Computed values

With r2SCAN+D3(BJ), we obtain for Ge at the Cu position in wurtzite-stannite CdCu2SiS4 (1 in 8) a total magnetic moment per cell of 1 Bohr magnetons and a max. atomic spin moment m_s of 0.295 Bohr magnetons. Calculations on Ga substituting for Cd (site 3 of 3) in Cd3Zn2S3Te2 (Cm) (1 in 9) with r2SCAN meta-GGA (remark: doubtful: the moment doesn't fit the electron count, so bands are partly filled on this k-mesh) yield a total magnetic moment per cell of 0.778 Bohr magnetons and a max. atomic spin moment m_s of 0.201 Bohr magnetons. Calculations on a neutral Pd-on-Cu antisite defect in Cu2Pd9Co (No. 123) (48-atom cell) with N12 (remark: not the ground state; doubtful) yield a total magnetic moment per cell of 12.83 Bohr magnetons. With GGA-PBEsol, we obtain for a neutral vacancy on the Cl sublattice (2-fold site) in a sheet of ZnLiCl3 (40-atom cell) a total magnetic moment per cell of 1 Bohr magnetons and a max. atomic spin moment m_s of 0.103 Bohr magnetons.